Simulation summary

Calculations on a (11-20) slab of CsAsF6 (R-3, no. 148) (11.1 Å slab) with DFT-LDA yield a γ_surf of 0.14 J/m^2.
With r2SCAN+D3(BJ), we obtain for a (010) slab of SrCl2 (Pnnm, no. 58) (6.6 Å slab) (remark: doubtful: it includes the strain energy of another functional's geometry) a γ_surf of 0.36 J/m^2.